Simulation summary

formula; symmetry; method; remark; result
Ta3Si4C5Ge2; Cm, no. 8; SCAN; -; average DOS within approximately ±0.4 eV of the Fermi level 0.281 states/eV per atom
BaMoP2O8; C2/m; r²SCAN+rVV10; doubtful; "average DOS within approximately ±0.4 eV of the Fermi level 0.217 states/eV per atom; spin polarization near E_F 100 %"
niobium subcarbide; Fd-3m, no. 227; WC; -; average DOS within approximately ±0.4 eV of the Fermi level 0.721 states/eV per atom
Li2Au3F6; C2/m, no. 12; PBEsol; doubtful: the average over energy may be far from the value at the Fermi level itself, and can even change the other way; average DOS within approximately ±0.4 eV of the Fermi level 0.386 states/eV per atom